Calculated properties

Within DD-RSH-CAM, Cr on Ge's site in cristobalite-like GeSe2 [I-42d] (remark: this method missed its lab check on levels) is found to have a PL band width W(300 K) for hole capture by the -2 state of 0.37 eV.

Within HSE, P on N's site in BN [F-43m] is found to have an emission FWHM at 300 K for electron capture in charge state +1 of 0.68 eV.

Magnesium at the aluminum position (Mg_Al) in alpha-alumina was studied in HSE (remark: a lower state may be missing; not checked against measurements), where its emission FWHM at 300 K for electron capture in charge state 0 equals 0.80 eV.

Within HSE, cobalt at the hafnium position (Co_Hf) in monoclinic hafnium oxide (remark: this method missed its lab check on levels) is found to have an emission FWHM at 300 K for electron capture in charge state -1 of 0.67 eV.

Titanium at the carbon position (Ti_C) in 3C-silicon carbide [F4̄3m] was studied in HSE (remark: a lower state may be missing; this method missed its lab check on levels), where its PL band width W(300 K) for hole capture by the +1 state equals 0.34 eV.

Interstitial Ni in ZrO2 [P42/nmc] was studied in HSE (remark: a lower state may be missing; this method missed its lab check on levels), where its PL band width W(300 K) for hole capture by the +1 state equals 0.73 eV.

Within HSE, the zinc interstitial (Znᵢ) in ordered Hf₀.₅Zr₀.₅O₂ [Cmmm] (remark: a lower state may be missing; a less sure level; a charge may not be stable; this method missed its lab check on levels) is found to have a PL band width W(300 K) for hole capture by the +1 state of 0.67 eV.

Oxygen at the phosphorus position (O_P) in zinc-blende boron phosphide [F4̄3m] was studied in DD-RSH-CAM (remark: this method missed its lab check on levels), where its emission FWHM at 300 K for electron capture in charge state +1 equals 0.26 eV.

The chromium interstitial (Crᵢ) in tetragonal lead titanate [P4mm] was studied in DD-RSH-CAM (remark: a lower state may be missing; this method missed its lab check on levels), where its emission FWHM at 300 K for electron capture in charge state +3 equals 0.51 eV.

Within HSE, palladium at the aluminum position (Pd_Al) in aluminum nitride is found to have an emission FWHM at 300 K for electron capture in charge state 0 of 0.54 eV.

Germanium at the calcium position (Ge_Ca) in α-calcium fluoride was studied in DD-RSH-CAM, where its PL band width W(300 K) for hole capture by the -1 state equals 0.94 eV.

Iridium at the silicon position (Ir_Si) in α-quartz silica was studied in HSE, where its PL band width W(300 K) for hole capture by the -1 state equals 0.76 eV.